ZrSiO4 in I41/amd, -1% biaxial strain in the (110) plane by HSE06 -> ε_⊥ (normal to the (110) plane) 1.200 %
Pb₂RuTaO₆ in P4/mmm, tetragonal, +1% biaxial strain parallel to (110) by r2SCAN -> ε_⊥ (normal to the (110) plane) -0.941 %
Mn₂NiIn₃ in P4/mmm, tetragonal, +3% biaxial strain parallel to (110) by PBEsol -> ε_⊥ (normal to the (110) plane) -2.423 %
MoNi₉As₂ in P4/mmm, tetragonal, +3.6% biaxial strain parallel to (110) by r2SCAN -> ε_⊥ (normal to the (110) plane) -2.708 %